DFT results

formula; space group; case; experiment; theory; remark; result
TiS₂; P3̄m1; on the lattice of TiSe2; -; r²SCAN+rVV10; without LO-TO splitting; top zone-centre optical mode 341 cm⁻¹
2H-WTe₂; -; +0.75% biaxial strain in the (0001) plane; WTe2 (1T', 6-layer polytype): band gap 0.06 eV (quantum spin Hall monolayer on bilayer graphene/6H-SiC, ARPES); PBE0@PBE; -; computed VBM–CBM gap 1.8 eV